Calculated properties

Formula & System & Functional & Remark & Mean O 1s ΔBE (initial state, same atoms, defective minus defect-free) [eV] \\
\hline
In-Ga-Zn oxide (amorphous, 4:1:1 metal atomic ratio) & 12 non-hydroxyl O atoms (those within 4 Å of the defect) at interstitial H (charge -1; as a hydroxyl; nearest metals In at 2.6 Å, In at 2.7 Å, In at 2.7 Å, In at 3.0 Å and In at 3.1 Å) & r²SCAN & not checked against measurements; a learned potential made the glass; it may ionize in a larger cell; metals trap two of the electrons, and in HSE06 such forms are almost never as stable as charge +1; without the cell's charged background, about 0.2 eV higher per unit of positive charge & -0.11 \\
amorphous In-Ga-Zn oxide (In:Ga:Zn = 3:2:1) & 15 non-hydroxyl O atoms (those within 4 Å of the defect) at interstitial H (charge +1; as a hydroxyl; nearest metals Ga at 2.2 Å, Ga at 2.4 Å, Zn at 2.5 Å, In at 3.0 Å and In at 3.0 Å) & r²SCAN & not checked against measurements; a learned potential made the glass; without the cell's charged background, about 0.2 eV higher per unit of positive charge & 0.14 \\
amorphous In-Ga-Zn oxide (In:Ga:Zn = 2:3:1) & 15 O atoms (those within 4 Å of the defect) at an O vacancy holding one H (charge +1; as H on metal; the missing O was bonded to 2 In and 2 Ga; nearest metals Ga at 1.9 Å, Ga at 2.4 Å, In at 2.4 Å, In at 2.8 Å and In at 3.4 Å) & r²SCAN & not checked against measurements; a learned potential made the glass; without the cell's charged background, about 0.2 eV higher per unit of positive charge & 0.07 \\
InGaZnO4 in a low-density amorphous state at 5.24 g/cm³ & 15 O atoms (those within 4 Å of the defect) at an O vacancy with one H 2.3 Å away (charge +1; as H on metal; the missing O was bonded to 1 In, 1 Ga and 1 Zn; the metals nearest to the vacant site are In at 2.1 Å, Zn at 2.4 Å, Ga at 3.3 Å, In at 3.5 Å and Zn at 3.7 Å) & r²SCAN & not checked against measurements; a learned potential made the glass; includes a lasting rearrangement of the glass; without the cell's charged background, about 0.2 eV higher per unit of positive charge & -0.05 \\
In-Ga-Zn oxide (amorphous, 3:1:1 metal atomic ratio) & 15 O atoms (those within 4 Å of the defect) at an O vacancy holding one H (charge -1; as H on metal; the missing O was bonded to 3 In and 1 Ga; nearest metals Ga at 1.6 Å, In at 1.8 Å, In at 2.3 Å, In at 2.7 Å and In at 3.4 Å) & r²SCAN & not checked against measurements; a learned potential made the glass; metals trap two of the electrons, and in HSE06 such forms are almost never as stable as charge +1; without the cell's charged background, about 0.2 eV higher per unit of positive charge & -0.06 \\
amorphous Ga-Zn oxide (Ga:Zn = 2:1) & 13 non-hydroxyl O atoms (those within 4 Å of the defect) at interstitial H (charge +1; as a hydroxyl; nearest metals Ga at 2.2 Å, Ga at 2.4 Å, Ga at 2.6 Å, Ga at 3.1 Å and Zn at 3.3 Å) & r²SCAN & not checked against measurements; a learned potential made the glass; without the cell's charged background, about 0.2 eV higher per unit of positive charge & -0.05 \\
In-Ga-Zn oxide (amorphous, 1:3:6 metal atomic ratio) & 12 O atoms (those within 4 Å of the defect) at an O vacancy (charge 0; the missing O was bonded to 4 Zn; nearest metals Zn at 1.6 Å, Zn at 1.8 Å, Zn at 1.8 Å, Zn at 2.9 Å and Zn at 3.1 Å) & r²SCAN & not checked against measurements; a learned potential made the glass & -0.07 \\
amorphous indium-zinc oxide (2:1 In:Zn) & 15 O atoms (those within 4 Å of the defect) at an O vacancy holding one H (charge -1; as H on metal; the missing O was bonded to 2 In and 2 Zn; nearest metals Zn at 1.8 Å, In at 1.8 Å, Zn at 2.3 Å, In at 2.3 Å and Zn at 3.3 Å) & r²SCAN & not checked against measurements; a learned potential made the glass; the structure isn't a minimum in HSE06; it may ionize in a larger cell; metals trap two of the electrons, and in HSE06 such forms are almost never as stable as charge +1; without the cell's charged background, about 0.2 eV higher per unit of positive charge & -0.01 \\
amorphous indium-gallium oxide (1:1 In:Ga) & 14 non-hydroxyl O atoms (those within 4 Å of the defect) at interstitial H (charge +1; as a hydroxyl; nearest metals Ga at 2.5 Å, In at 2.7 Å, In at 2.7 Å, Ga at 2.8 Å and In at 3.1 Å) & r²SCAN & not checked against measurements; a learned potential made the glass; without the cell's charged background, about 0.2 eV higher per unit of positive charge & 0.04 \\